{"compound": "OsSe₂(010) surface", "space_group": "Pnnm", "method": "r2SCAN meta-GGA", "specific surface energy [J m⁻²]": 1.30}
{"compound": "AsTeSe₄(111) surface", "space_group": "C2/m", "method": "r²SCAN+D3", "specific surface energy [J m⁻²]": 0.28}
{"compound": "SrCaYRuO₆(010) surface", "space_group": "Pc", "method": "r2SCAN meta-GGA", "specific surface energy [J m⁻²]": 1.30}
{"compound": "B35 CoSn(101̄0) surface", "method": "r2SCAN meta-GGA", "specific surface energy [J m⁻²]": 1.17}
{"compound": "Cu₂MgSiTeSe₃(010) surface", "space_group": "Cm", "method": "r2SCAN meta-GGA", "specific surface energy [J m⁻²]": 0.55}
{"compound": "Sc2Fe3Al", "space_group": "P63/mmc", "system": "(10-13) surface", "method": "r2SCAN meta-GGA", "specific surface energy [J m⁻²]": 1.86}
{"compound": "LiHg₂AlSe₄(105) surface", "space_group": "I4̄", "method": "r²SCAN+rVV10", "specific surface energy [J m⁻²]": 0.50}
{"compound": "Sc₂TeO₆(112̄1) surface", "space_group": "P321", "method": "r2SCAN meta-GGA", "specific surface energy [J m⁻²]": 1.31}
{"compound": "MgZr₄N₅(310) surface", "space_group": "I4/m", "method": "DFT-LDA", "specific surface energy [J m⁻²]": 1.71}
{"compound": "CsAuSnS3", "space_group": "C2/m", "system": "(310) surface", "method": "r²SCAN+rVV10", "specific surface energy [J m⁻²]": 0.24}
{"compound": "Er2Mo2C3", "space_group": "C2/m", "system": "(001) surface", "method": "r2SCAN meta-GGA", "specific surface energy [J m⁻²]": 1.98}
{"compound": "ErZnAsSe", "space_group": "P4/nmm", "system": "(102) surface", "method": "r2SCAN meta-GGA", "specific surface energy [J m⁻²]": 0.50}
{"compound": "MgZr3N", "space_group": "Pm-3m", "system": "(100) surface", "method": "r2SCAN meta-GGA", "specific surface energy [J m⁻²]": 1.63}
{"compound": "Y₈VNi₇Bi₈(110) surface", "space_group": "F4̄3m", "method": "r2SCAN meta-GGA", "specific surface energy [J m⁻²]": 1.14}
{"compound": "Bi5PS6", "space_group": "C2/m", "system": "(20-1) surface", "method": "r2SCAN meta-GGA", "remark": "perhaps lowered by a distortion", "specific surface energy [J m⁻²]": 0.48}
{"compound": "CuGeAsTe(010) surface", "space_group": "Pca2₁", "method": "r²SCAN+rVV10", "specific surface energy [J m⁻²]": 0.41}
{"compound": "AlB2-type CaGa2", "space_group": "P6/mmm", "system": "(11-22) surface", "method": "r2SCAN meta-GGA", "specific surface energy [J m⁻²]": 0.98}
{"compound": "Ag₄In₃Ga(SeO₄)₈(201̄) surface", "space_group": "C2/m", "method": "r2SCAN meta-GGA", "remark": "may be polar", "specific surface energy [J m⁻²]": 0.87}
{"compound": "ThFe₂Si₂(103) surface", "space_group": "I4/mmm", "system": "spin-paired calculation", "method": "r2SCAN meta-GGA", "specific surface energy [J m⁻²]": 1.90}
{"compound": "Sr3Ni2Al9", "space_group": "Immm", "system": "(010) surface, no spin", "method": "r²SCAN+rVV10", "specific surface energy [J m⁻²]": 0.96}
{"compound": "CsBaI₃(100) surface", "space_group": "Pnma", "method": "r²SCAN+rVV10", "specific surface energy [J m⁻²]": 0.21}
{"compound": "PtAsP(110) surface", "space_group": "P2₁3", "method": "r2SCAN meta-GGA", "specific surface energy [J m⁻²]": 1.67}
{"compound": "NaInS₂(101̄7) surface", "space_group": "R3̄m", "method": "r2SCAN meta-GGA", "specific surface energy [J m⁻²]": 0.43}
{"compound": "Sr₂InN(001) surface", "space_group": "Cmcm", "method": "r2SCAN meta-GGA", "specific surface energy [J m⁻²]": 0.50}
{"compound": "RhSi15C16", "space_group": "Cm", "system": "(20-1) surface", "method": "r2SCAN meta-GGA", "remark": "may be polar", "specific surface energy [J m⁻²]": 2.79}
{"compound": "MgCdSeS", "space_group": "Pna21", "system": "(010) surface", "method": "r2SCAN meta-GGA", "specific surface energy [J m⁻²]": 0.46}
{"compound": "NbW₇(312) surface", "space_group": "P4/mmm", "method": "r2SCAN meta-GGA", "specific surface energy [J m⁻²]": 3.63}
{"compound": "Mn₂Ni(102) surface", "space_group": "I4/mmm", "method": "r2SCAN meta-GGA", "specific surface energy [J m⁻²]": 1.79}
{"compound": "Fe₇Ge(112) surface", "space_group": "I4/mmm", "method": "r2SCAN meta-GGA", "specific surface energy [J m⁻²]": 2.10}
{"compound": "ScMg₃(110) surface", "space_group": "Pm3̄m", "method": "r2SCAN meta-GGA", "specific surface energy [J m⁻²]": 1.08}
{"compound": "InS(101) surface", "space_group": "Pnnm", "method": "r2SCAN meta-GGA", "specific surface energy [J m⁻²]": 0.38}
{"compound": "Sr₄CoO₆(101̄0) surface", "space_group": "R3̄c", "system": "spin-paired calculation", "method": "r²SCAN+rVV10", "specific surface energy [J m⁻²]": 1.35}